With r2SCAN, we obtain for Ca4HgO5 (I4/m) an atomic volume of 13.9 Å3/atom.
Calculations on Ti3Ir2Pt (P4/mmm) (-1.2% biaxial strain in the (001) plane) with HSE06 yield a theoretical band gap of 0.00 eV.